Simulation summary

amorphous InGaZnO4, O atom (bonded to 1 In, 1 Ga and 1 Zn; 2.84 Å from the defect) at an O vacancy (charge 0; the missing O was bonded to 1 Ga and 2 Zn; nearest metals Zn at 1.6 Å, Ga at 1.7 Å, Zn at 1.8 Å, Zn at 2.7 Å and Zn at 3.3 Å)
functional: r²SCAN
remark: such values missed their lab check; a learned potential made the glass
¹⁷O C_Q: 3.10 MHz
EFG asymmetry parameter η: 0.56

Ta_1 on Cu(110)
functional: transition-state theory on r2SCAN+rVV10
remark: this method missed its lab check on barriers; the adatom is metastable, as it's lower once it enters or rearranges the surface; the prefactor is assumed, and may be tenfold off; only a scale, as the barrier is under 3 kT
adatom hop rate per path along the easy diffusion direction at 250 °C: 2.3e+11 s⁻¹
adatom hop rate per path along the easy diffusion direction at 400 °C: 4.1e+11 s⁻¹

wurtzite AlN with 8.33% Zn and 8.33% Ti on the cation sublattice, (0001) film, in-plane biaxial strain -3%, a single quasi-random Al40Zn4Ti4N48 configuration
functional: PBEsol
remark: not checked against measurements
static dielectric constant perpendicular to c at fixed strain: 8.96
static dielectric constant parallel to c at constant strain, ε_∥^S: 11.14

aqueous half-reaction [Mn(OH)(H2O)5]²⁺ + H⁺ + e⁻ ⇌ [Mn(H2O)6]²⁺
functional: r2SCAN-D4/SMD//B3LYP-D4 with 12 explicit outer waters
remark: the method's mean absolute error on like measurements is 0.30 V; a structure keeps a stray imaginary mode
standard potential E° vs. SHE: 0.76 V

the gas-phase dissociation Hacac⁺ → CH3CCHC(O)CH3⁺ + OH, parent molecule: acetylacetone (enol)
functional: ωB97M-V//ωB97X-D3(BJ)
remark: not checked against measurements
energy of dissociation at 0 K: 3.87 eV

oxidative addition reaction RhCl(PF3) + N2H4 → Rh(NH2)2Cl(PF3) in the gas phase
functional: PW6B95-D3(BJ) on a saddle from the learned potential OrbMol-v2
remark: not checked against measurements; DFT didn't confirm this saddle
electronic energy of the transition state for step 2 of 2 on the singlet pathway relative to the separated reactants: -18.4 kJ mol⁻¹

reaction MoH2(cyclo[CCHCHCHCH])(Cp)* → MoH2(Cp)* + cyclo[CCHCHCHCH]* on Mo(110)
functional: rev-vdW-DF2
remark: this method missed its lab check
E_a from the adsorbed reactant: 0.75 eV

bare TiSi2 (001) substrate (C54 phase), F atom (bonded to Si of the surface) of reacted NF3 (split into N (on Si and Ti), F (on Si) and 2 × F (on Ti)), at a coverage of 0.64/nm²
functional: r2SCAN ΔSCF on r2SCAN+rVV10 geometries
remark: not checked against measurements; the thin slab distorts; the surface is metastable, as it has a lower form; other products may be lower
F 1s core-level shift (CLS) from F bound to N in gas-phase NF3 after conversion to the vacuum scale by adding the adsorbate-free surface's work function: -5.59 eV
F 1s XPS shift due to initial-state effects, relative to N-bound F in NF3 vapor, after adding the work function of the surface without adsorbate: -3.11 eV
final-state component ΔE_final of the F 1s shift from F bonded to N in NF3 gas, after addition of the work function of the surface without adsorbate: -2.48 eV

gaseous PdOF⁺, triplet, cation of: fluorooxopalladium
functional: ωB97X-D3(BJ)
zero-point vibrational energy: 0.103 eV

layered hexagonal (held flat) GaN with Er on 33.3% of the cation sites, stress-free, one quasi-random Ga32Er16N48 cell
functional: LDA
remark: not checked against measurements
energy relative to the wurtzite-type (B4) structure: 233.4 meV per formula unit

β-silicon nitride, substitutional cadmium on the silicon site, total magnetic moment 1 μB for q = +1 and 2 μB for q = 0
functional: HISS + one-dimensional multiphonon theory with HSE06 coupling
remark: the spin is unsure; a lower electronic state was found; one vibration describes it poorly; the carrier changes its orbital on the way; from an extrapolated curve; such values missed their lab check badly, and real capture can be far faster
σ_p (direct multiphonon, 300 K, q = 0): 3.3e-24 cm²

clean Ru(0001), C atom (in C6H5S; bonded to H and 2 C) of reacted PhSH (split into C6H5S (on Ru) and H (on Ru)), at a coverage of 0.99/nm²
functional: PBEsol ΔSCF on r2SCAN+rVV10 geometries
remark: its lab check passed, but had no case like this; other products may be lower
carbon 1s electron binding energy below the Fermi level after calibration against a single experimental peak: 284.61 eV

reaction Rh(acac)* + O* → Rh(CH3C(O)CHC(CH2)O)* + OH* on Rh(111), acac: acetylacetonate
functional: RPBE//rev-vdW-DF2
remark: this method puts whole depositions too far uphill
ΔE of reaction with adsorbates at infinite separation: 0.14 eV

substrate-free ZrO2 film 6 cation layers thick, cut parallel to the (001) plane of the monoclinic P21/c crystal, surface loading of 2 H2O for every 27 Å² of each face
functional: r2SCAN on r2SCAN+rVV10 geometries
remark: not checked against measurements; sensitive to the arrangement of H
absolute electrostatic potential energy difference between the vacuum regions on either side of the slab: 0.01 eV

the gas-phase reaction SnMe(OH)3 → SnMe(OH)2 + OH
functional: PBE0-D3(BJ)
Sn-O bond length to the leaving ligand in the reactant: 1.962 Å
Wiberg-Mayer bond order to the leaving group (total): 0.73
relaxed force constant of the bond that breaks: 320 N/m
Bader charge of the leaving ligand in the reactant: -0.65 e
vertical electronic dissociation energy (unrelaxed fragments): 394 kJ mol⁻¹

wurtzite GaN (P63mc), N on Ga's site, charge +2, Cs symmetry, local vibrational mode: the 7th highest of 7, mostly of atoms other than the defect's N, in a phonon gap
functional: r²SCAN
remark: its lab check passed, but had no case like this
harmonic ¹⁴N → ¹⁵N isotope shift for the defect N atom: -1.4 1/cm

a regular O atom near the interface of amorphous Al2O3 on amorphous InGa3Zn2O8, 1.2 Å into the amorphous Al2O3 from interface 1, total charge +1, reaction: O-H → H on another O, sought towards the channel's middle
functional: r2SCAN + transition-state theory with a kT/h prefactor
remark: one path at one site in one model; the reactants have a lower arrangement; not checked against measurements
log10(k_forward [s⁻¹]), ZPE included, at 125 °C: 8.9
log10(k_forward [s⁻¹]), ZPE included, at 400 °C: 10.8

non-crystalline TiO2 with 4.1 surface OH groups per square nanometer, reaction C4H12NSi* + H2 → C4H13NSi + H* at a full inhibitor layer of bis(dimethylamino)dimethylsilane (bound by SiMe2(NMe2)2 + H* → SiC4H12N* + C2H7N; 2.0 per nm²), 1.46 nm² slab cell, gas phase at 10 Pa
functional: transition-state theory on HSE06-D3(BJ)//r2SCAN+rVV10
remark: r2SCAN+rVV10 missed its lab check on layers' densities and losses; one patch of a glass that a learned potential made; the loss may only thin the layer; the saddle covers only part of the step; with estimated vibrations
log10 of the net turnover frequency in s⁻¹ at 150 °C, neglecting competing reactions: -22.1
log10 of the net turnover frequency in s⁻¹ at 250 °C, neglecting competing reactions: -17.5
log10 of the net turnover frequency in s⁻¹ at 350 °C, neglecting competing reactions: -14.4
log10 of the net turnover frequency in s⁻¹ at 450 °C, neglecting competing reactions: -12.1

amorphous In-Ga-Zn oxide (In:Ga:Zn = 1:1:2), O atom (bonded to 2 In and 1 Ga; to 2 In, 1 Ga and 1 Zn without the defect; 3.10 Å from the defect) at an O vacancy holding two H (charge +2; as one H on metal and a hydroxyl; the missing O was bonded to 1 In and 3 Zn; nearest metals Zn at 2.0 Å, Zn at 2.0 Å, In at 2.1 Å, Zn at 2.4 Å and Zn at 3.6 Å)
functional: r²SCAN
remark: such values missed their lab check; a learned potential made the glass
¹⁷O C_Q: 5.20 MHz
EFG asymmetry parameter η: 0.41

amorphous In-Ga-Zn oxide (In:Ga:Zn = 4:2:3), In atom (bonded to 5 O; to 6 O without the defect; 2.56 Å from the defect) at an O vacancy (charge +2; the missing O was bonded to 2 In, 1 Ga and 1 Zn; nearest metals Zn at 1.8 Å, Ga at 2.5 Å, In at 2.6 Å, In at 2.7 Å and Zn at 3.5 Å)
functional: r²SCAN
remark: not checked against measurements; a learned potential made the glass; the structure isn't a minimum in HSE06; without the cell's charged background, about 0.2 eV higher per unit of positive charge; with the core hole its sign may differ
initial-state ΔBE(In 1s) vs. the In mean in the defect-free film: 0.17 eV
defect-induced initial-state shift in the In 1s binding energy of the same atom: -0.19 eV

pristine RuAl(110), C atom (bonded to F, and to 2 Ru of the surface) of intact adsorbed CF, at a coverage of 1.00/nm²
functional: PBEsol ΔSCF on r2SCAN+rVV10 geometries
remark: not checked against measurements; at best metastable, as a reacted form is lower
work-function-corrected C 1s binding energy shift vs. C with 4 bonded H neighbours in CH4 vapour (Φ of the adsorbate-free surface added): -0.37 eV

Cl/Si(100)-(2×1) with Cl-Si-Si-Cl dimers, etch step (*O)(*Si)(*SiCl)SiCl + Cl2(g) → (*Si)(*SiCl)SiCl2 + *OCl (Cl2 breaking the Si-O back bond; O inserted in one of its back bonds), in-plane cell area of 1.18 nm²
functional: r2SCAN+rVV10
ZPE correction to the reaction energy (separated reactants → product): 0.01 eV

the reaction SiI2CH2CHCH2* → SiICH2CHCH2* + I* on Ni/Si-terminated NiSi(010) (axes b < a < c)
functional: r2SCAN+rVV10//rev-vdW-DF2
remark: the same calculation in rev-vdW-DF2 missed its lab check
E_a from the adsorbed reactant: 0.31 eV

gaseous GeMe⁻, triplet, anion of: methylgermanium
functional: ωB97X-D3(BJ)
zero-point vibrational energy: 0.934 eV
smallest harmonic wavenumber: 490 1/cm
ω_max (harmonic): 3078 1/cm

gas-phase EI fragmentation RuOI2 + e⁻ → [RuI2]⁺ + O + 2e⁻
functional: r2SCAN-D4//ωB97X-D3(BJ)
remark: not checked against measurements; a ground state's spin is unsure
thermochemical threshold at 0 K: 13.27 eV

monoclinic hafnium oxide, interstitial titanium, charge +1, spin 1/2, about Ci symmetry, nucleus: Hf with 7 O at 2.03 to 2.25 Å, 4.95 Å from the atom with the most spin, mean of 2 alike
functional: DD-PBE0 on HSE06 geometries
remark: hardly checked against measurements for such a metal; the isotropic part lacks core polarization
isotropic hyperfine coupling constant of ¹⁷⁷Hf: 4.14 MHz
b(¹⁷⁷Hf) in A∥ = a + 2b: 0.35 MHz

reaction MoOCl4(g) + 2 SiCl4(g) + 7 H2(g) → MoSi2(s) + 12 HCl(g) + H2O(g)
functional: ωB97M(2) with measured sublimation enthalpies and rev-vdW-DF2's formation energy of the solid
remark: the same calculation in ωB97M-V missed its lab check
reaction enthalpy at 298 K: 4.06 eV

substrate-free Hf0.5Zr0.5O2 film 6 cation layers thick, cut parallel to the (100) plane of the monoclinic P21/c crystal, Hf/Zr/Hf/Zr plane sequence, 1 O replaced per side per 27 Å² cell, with 2 Cl for every O removed
functional: r2SCAN+rVV10
remark: not checked against measurements
effective coordination number (ECN) in cation layer 1 from the surface, top and bottom averaged: 5.7
effective coordination number (ECN) in cation layer 2 from the surface, top and bottom averaged: 6.7
effective coordination number (ECN) in cation layer 3 from the surface, top and bottom averaged: 6.7

hexagonal Ni12P7Zr2 (P-6), r2SCAN-optimized geometry
functional: LAK + Boltzmann transport with a constant mean free path
remark: not checked against measurements
three-axis-averaged transverse orbital Δρ/ρ(0) at Bℓ = 100 T nm (ℓ the mean free path): 2.2 %
three-axis-averaged transverse orbital Δρ/ρ(0) at Bℓ = 1000 T nm (ℓ the mean free path): 65 %
orbital Δρ/ρ (B ∥ I, three-axis average, Bℓ = 100 T nm): 0.63 %
orbital Δρ/ρ (B ∥ I, three-axis average, Bℓ = 1000 T nm): 13 %

tetragonal Ag2As2Ba (I4/mmm), r2SCAN-optimized geometry
functional: PBEsol + Boltzmann transport with a constant mean free path
remark: the same calculation in r2SCAN missed its lab check; the mean Hall coefficient's sign depends on the scattering that is assumed
ordinary low-field Hall coefficient R_H for B ∥ a at 295 K (negative for electrons): -3.07 ×10⁻¹⁰ m³/C
ordinary Hall coefficient R_0 in the low-field limit (T = 295 K, H ∥ c, negative for electrons): 4.73 ×10⁻¹⁰ m³/C
direction-averaged ordinary low-field Hall coefficient R_H at 295 K (negative for electrons): -0.473 ×10⁻¹⁰ m³/C

clean Co(0001), ordered monolayer of the phosphonic acid C12H27O3P (R-PO(OH)2 → RPO3H* + ½ H2, R = dodecyl), 3.81 molecules/nm², 1 per cell
functional: optB88-vdW on rev-vdW-DF2 geometries
remark: not checked against measurements; noisy by about 0.05 eV
work function of the surface without the monolayer: 5.23 eV

molybdenite (molybdenum disulfide) (P63/mmc), interstitial gold
functional: HSE06
remark: a lower state may be missing; spin-orbit coupling matters here, and is left out; less sure for a partly filled d or f shell; this method missed its lab check
(1+/1−) charge transition level above the VBM: 1.29 eV
(1+/1−) charge transition level below the CBM: 0.16 eV